| compound | symmetry | case | method | mean in-plane tensile surface stress [N/m] |
|---|---|---|---|---|
| strontium tin sulfide (Sr<sub>2</sub>SnS<sub>5</sub>) | P2<sub>1</sub>2<sub>1</sub>2 | (010) surface, outermost layer S, subsurface SrS | r²SCAN | 0.0 |